We ran hybrid DFT (HSE06) on Tl₃GeTe₃ (R3̄) and found that its calculated band gap is 1.0 eV.
We ran DD-r²SCANH with spin-orbit coupling on Li₄Lu₃YO₈ (P4̄m2) and found that its calculated band gap is 7.2 eV.
When Cs₂AgSbCl₆ (caesium silver antimony chloride) (P4mm) is calculated with hybrid DFT (HSE06), the calculated band gap is 1.2 eV.
We ran r²SCAN+rVV10 on K₂Sr(OH)₂Se·6H₂O (P4mm) and found that its calculated band gap is 3.4 eV.
When Cs₂AgBiI₆ (caesium silver bismuth iodide) (I4/m) is calculated with DFT (r2SCAN), the calculated band gap is 1.4 eV.
When Cs₂PaTaO₆ (Fm3̄m) is calculated with hybrid DFT (HSE06), the calculated band gap is 4.4 eV.
When LaMoO₄Br (Pc) is calculated with hybrid DFT (HSE06), the calculated band gap is 3.1 eV.
We ran r²SCAN+rVV10 on CsTh2Se6 (Immm) and found that its calculated band gap is 0.0 eV.